DFT results

| compound | symmetry | case | theory | specific surface energy [J m-2] |
|---|---|---|---|---|
| InGaTe2 | R-3m | (11-20) surface, 6.4 Å film | GGA-PBEsol | 0.41 |
| WMoN2 | P3m1 | (11-20) surface, 5.8 Å film | GGA-PBEsol | 1.58 |